{"formula": "Zr2WReS8", "sg": "Pmm2", "xc": "SevenNet-0 (machine-learned potential)", "remark": "doubtful: it includes the strain energy of another functional's geometry", "energy of formation [eV/atom]": -0.91}
{"formula": "Sc2Co3Si", "sg": "P63/mmc, #194", "xc": "GGA-PBEsol", "energy of formation [eV/atom]": -0.67}
{"formula": "Ti3S2Se2Te2", "sg": "P3m1, #156", "xc": "r²SCAN+rVV10", "remark": "doubtful: it includes the strain energy of another functional's geometry", "energy of formation [eV/atom]": -1.05}
{"formula": "PbGeSeO6", "sg": "P312", "xc": "rSCAN", "remark": "doubtful: it includes the strain energy of another functional's geometry", "energy of formation [eV/atom]": -1.20}
{"formula": "Sc2NbAs3", "sg": "I4/mmm, #139", "xc": "GGA-PBEsol", "energy of formation [eV/atom]": -1.04}
{"formula": "C12F8N4O2", "sg": "C2/m, #12", "xc": "LDA", "remark": "doubtful: it includes the strain energy of another functional's geometry", "energy of formation [eV/atom]": -0.61}
{"formula": "YCrFeCoC", "sg": "Pmmm, #47", "xc": "r²SCAN", "remark": "doubtful: it includes the strain energy of another functional's geometry", "energy of formation [eV/atom]": 0.15}
{"formula": "C2H14F4O5SeZr", "sg": "P-1, #2", "xc": "rVV10", "energy of formation [eV/atom]": -1.29}